Simulation summary

Compound; Symmetry; System; Method; Result
TiSi2; Cmcm; N migration by the interstitial mechanism, at the highest saddle for diffusion in three dimensions, N next to 2 Si; r2SCAN; "energy ħω of the lower of the two N modes transverse to the diffusion path (frozen lattice) 45 meV; vibrational quantum of N for the higher of two modes orthogonal to the reaction coordinate (rigid host) 122 meV"
cubic NbC (niobium carbide); Fm-3m, #225; V_C–N complex, N coordinated by 6 Nb; r2SCAN; "smallest ħω of the three localized N modes in a rigid host lattice 50 meV; second-lowest of the three local vibrational mode energies of N (host atoms fixed) 50 meV; highest of the three localised-mode energies of nitrogen (frozen host) 50 meV"